Calculated properties

YTaF8 (space group I212121)
functional: r2SCAN+rVV10
ρ: 5.60 g/cm^3
E_compound − E_competing phases: 23 meV per atom
cohesive energy: 5.86 eV per atom

Sr2La2Mn3AlSi4B12(201) surface (space group C2)
functional: r²SCAN
surface energy: 1.35 J/m2

Ba2LaTc2O6N (space group I4/mmm)
functional: HSE
calculated minimum vertical gap between the valence and conduction bands: 2.22 eV

BaCr2SnS5 (space group C2/m)
functional: r²SCAN
formation energy per atom: -1.16 eV per atom